Computed values

Formula; Symmetry; System; Functional; Remark; Result
Ru(0001)-(2×2)-O (hcp hollow, 1/4 ML); -; "band of the antisymmetric Ti-O stretch of O bonded to three Ru and Ti (mixed with the Ru-O stretch of O bonded to three Ru and Ti; one mode per cell) at the reacting site after the step TiCl4 → TiCl3* + Cl*, A_cell = 1.0 nm²"; rev-vdW-DF2; the product may have lower forms; mean bond length ⟨r⟩ of the stretching bonds 1.882 Å
m-ZrO2; -; Zr-site Ir (Ir_Zr), charge +2, spin 3/2, about C1 symmetry, nucleus: Ir with 6 O at 1.87 to 2.01 Å, part of the defect and with the most spin; PBEsol on HSE06 geometries; "transition-metal guests' couplings missed their lab check; the orbital term is left out, and may be large; the isotropic part lacks core polarization"; anisotropic ¹⁹³Ir hyperfine constant b (A∥ = a + 2b) 1.07 MHz
HI* dissociation into H* and I* on C6H6-covered Mo(110) (C6H6 coverage 1.7 nm⁻²); -; lateral cell area: 1.75 nm²; RPBE//rev-vdW-DF2; -; "intrinsic activation energy of the surface step, from the adsorbed reactant 0.06 eV; activation barrier for the back reaction starting from separately adsorbed products 2.42 eV"
amorphous In2O3; -; "O atom (bonded to 3 In; to 4 In without the defect; 1.86 Å from the defect) at interstitial H (charge +1; as a hydroxyl; nearest metals In at 2.4 Å, In at 2.6 Å, In at 2.7 Å, In at 2.9 Å and In at 3.0 Å)"; r2SCAN; "not checked against measurements; a learned potential made the glass; without the cell's charged background, about 0.2 eV higher per unit of positive charge; with the core hole its sign may differ"; "initial-state O 1s core-level shift (CLS) from the mean O binding energy in the defect-free film 0.08 eV; change in the atom's initial-state O 1s binding energy on introducing the defect 0.15 eV"
amorphous SiO2 containing one OH for every six silicon atoms (simulated as Si36O75H6); -; reaction Si-O + CH3OH → Si-OCH3 + H-O of one molecule with one Si-O bond, lowest value found among bonds of this type; r2SCAN+rVV10; "barely checked against measurements; the glass is a bond-switching model; probably about 0.2 eV too low, to judge by coupled cluster on molecules"; TS energy (relative to the isolated molecule and bare glass) 0.10 eV
θ-CuAl2 with Ge substituted on Cu sites at the (101)[010] symmetric tilt grain boundary; -; solute swapped for a Cu atom 2.0 Å from the plane of the boundary, one per 0.92 nm² of boundary area; r2SCAN; "not checked against measurements; a lower structure of the clean boundary exists"; segregation energy relative to a substitutional site in bulk CuAl2 (negative = favorable segregation) 0.09 eV
second transition state in the aqueous cleavage of the Si-O bond of Si(OH)3-OAs(OH)2 (a cluster model of arsenic-doped oxide) by HF with H3PO4; -; "3 further explicit waters, etchant at 1 mol/L, its parts already together, associative path; at this point: H transfer"; ωB97M-V/SMD//B3LYP-D4; -; "Wiberg index of the scissile Si–O bond to the leaving group 0.48; central Si atomic charge (IAO) 1.91 e; IAO charge on the leaving O -0.86 e"
bulk crystalline SrF2; Fm-3m; etch reaction SrF2(s) + 2 PMe3(g) → SrF2(PMe3)2(g); rev-vdW-DF2//r2SCAN+rVV10; only r2SCAN+rVV10 has a lab check's verdict; overall reaction energy per removed atom 2.84 eV
AuAl2; Fm-3m; Mg on Au's site, rich limits set by the pure elements or spontaneous vacancies, ignoring other compounds; PBEsol on r2SCAN geometries; not checked against measurements; "solution energy of Mg under Au-rich conditions, relative to bulk Mg 3.08 eV; solution energy of Mg under Al-rich conditions, relative to bulk Mg 1.73 eV"
gas-phase ligand exchange between Pt(CH2CHCH2)2 and Ga(CH3)3 to form Pt(CH2CHCH2)(CH3) and Ga(CH2CHCH2)(CH3)2; -; -; PBE0-D3(BJ)//ωB97X-D3(BJ); "not checked against measurements; the saddle lies below the separated products; a lower saddle may exist"; ΔH‡(298 K) relative to separated reactants on the singlet surface 37.2 kJ mol⁻¹
solid Cr(C10H12O)(CO)3 (C10H12O has SMILES OC1CCCc2ccccc21); -; P21/c molecular crystal with 8 formula units in the primitive unit cell; rev-vdW-DF2; -; "density ρ 1.628 g/cm^3; unit cell dimension along the unique axis 7.732 Å"
amorphous Al2O3 with 7.2 F per nm²; -; C atom (bonded to 3 C and Pt) of intact adsorbed Pt(MeCp)Me3, coverage 0.90 per nm²; r2SCAN on r2SCAN+rVV10 geometries; "one small patch, and a learned potential made the glass; the surface is metastable, as it has a lower form"; "ground-state q_Bader(C) -0.05 e; Q_Bader of C (final state, incl. core-hole charge) -1.18 e; screening electrons gained by the adsorbate with the core hole (Bader count, which overstates charge transfer) 0.07"